{"formula": "KSrIr4Ge4", "sg": "P4/mmm", "xc": "r2SCAN meta-GGA", "modulus of rigidity [GPa]": 53, "Young's modulus (Y) [GPa]": 122}
{"formula": "Zr4C3N", "sg": "Pm-3m", "xc": "r2SCAN meta-GGA", "modulus of rigidity [GPa]": 184, "Young's modulus (Y) [GPa]": 440}